Calculated properties

Calculations on TcSi$_7$O$_{16}$ (P1, triclinic) with r2SCAN0 yield a formation energy of -2.82 eV/atom. Calculations on Ag$_{16}$Mg$_7$SnO$_{32}$ (I$\bar{4}$, tetragonal) with DFT-r2SCAN yield a volume of 11.5 Å³/atom. Calculations on Sb$_4$Te$_3$ (R$\bar{3}$m, rhombohedral) with r2SCAN+rVV10 yield a bulk modulus of 34 GPa. Calculations on In12V3WO28 (Imm2) with DFT-r2SCAN yield a formation energy of -2.01 eV/atom.